Computed values

Calculations on dissociative electron capture by gaseous CF$_{3}$CF=CH$_{2}$ to yield CH$_{2}$CFCF$_{2}$ and F⁻ (parent molecule: 2,3,3,3-tetrafluoropropene) with PBE0-D3(BJ)//ωB97X-D3(BJ) (remark: not checked against measurements) yield a thermochemical reaction threshold ΔE(0 K) of 1.54 eV.
With r2SCAN+rVV10//rev-vdW-DF2, we obtain for the reaction cyclo[C(CH3)CH2CH2CH2CH]* → cyclo[C(CH3)CH2CH2CHCH]* + H* on Ru(0001) (remark: the same calculation in rev-vdW-DF2 missed its lab check) an activation energy from the adsorbed reactant of 0.29 eV and an energy of the activated complex relative to the reactant in the gas phase of -1.60 eV.
Calculations on a neutral aluminum vacancy in CuAl$_{2}$ [I4/mcm, tetragonal] with PBEsol on r2SCAN geometries (remark: not checked against measurements) yield a formation energy relative to bulk Al of 1.50 eV.
Calculations on the reaction O-AlMeCl* + NH3 → O-AlCl(NH2)* + CH4 (co-reactant's ligand exchange; following O-H* + AlMe2Cl → O-AlMeCl* + CH4; the grafted Al is bonded to one O and one OH of the surface) on α-cristobalite SiO$_{2}$(101) with 4.9 single Si-OH groups per nm² (1.63 nm² supercell) with rev-vdW-DF2//r2SCAN+rVV10 (remark: r2SCAN+rVV10 missed its lab check on barriers; the saddle covers only part of the step) yield an activation energy with respect to the adsorbed reactant of 1.25 eV, a ΔE‡ measured from the infinitely separated reactants of 0.07 eV and a reverse barrier from the adsorbed products of 1.03 eV.
Calculations on an O atom (bonded to 3 Ga; 3.88 Å from the defect) at an O vacancy (charge +2; the missing O was bonded to 1 In and 2 Zn; nearest metals In at 2.2 Å, Zn at 2.4 Å, Zn at 2.5 Å, Ga at 2.7 Å and Ga at 2.8 Å) in amorphous InGaZnO4 with HSE06 on r2SCAN geometries (remark: such values missed their lab check; a learned potential made the glass) yield a ¹⁷O quadrupole coupling constant (C_Q) of 5.53 MHz.
Calculations on a free-standing (011) slab of polar orthorhombic (Pca21) ZrO$_{2}$ with 8 cation layers (c as the polar axis, biaxial strain of +3%, OH⁻/H⁺ adsorbed on the positive/negative polar surfaces, 1 each per 40 Å²) with r2SCAN+rVV10 (remark: not checked against measurements) yield a mid-film polar off-centering as a proportion of bulk, measured along the bulk off-centering direction of 114 %, a magnitude of the in-plane cation–anion polar displacement at the film center of 0.202 angstrom and a polar displacement of cations relative to anions at the film center, toward the positive surface of 0.201 angstrom.
With r2SCAN meta-GGA, we obtain for an O atom (bonded to 3 In; 3.63 Å from the defect) at interstitial H (charge +1; as a hydroxyl; nearest metals Ga at 2.5 Å, Ga at 2.6 Å, In at 2.7 Å, In at 2.8 Å and In at 2.9 Å) in amorphous In-Ga-O with In:Ga = 2:1 (remark: not checked against measurements; a learned potential made the glass; without the cell's charged background, about 0.2 eV higher per unit of positive charge; with the core hole its sign may differ) a ΔE$_{B}$(O 1s, initial state) with respect to the pristine-film O average of -0.21 eV and an O 1s binding energy shift without final-state effects, relative to the same atom in the absence of the defect of 0.05 eV.
Calculations on HNMe2 adsorbed on bare AlN(10-10) (adsorbed without dissociation, 1.08/nm²) with r2SCAN+rVV10 yield a shortest bond length between an N atom of the adsorbate and an Al atom of the surface of 1.99 angstrom, a minimum H···N distance of the N–H···N hydrogen bonds donated by the adsorbate of 1.91 angstrom, a maximum change in N–H bond length upon adsorption of 0.035 angstrom, a maximum change in C–N bond length upon adsorption of 0.022 angstrom and a maximum change in C–H bond length upon adsorption of -0.010 angstrom.